PBE+D3 gives the (112̄0) facet of Sr₂Cl₂BrI (R3m, #160) (7.2 Å thick film) an ionization energy of 5.78 eV.
DFT (PBEsol) predicts that a slab cut parallel to the (112̄0) plane of TiWC₂ (parent-cubic {110} orientation, with a thickness of about 8 Å) has a density of states within about 0.2 eV of the Fermi level of 0.510 states/eV per atom.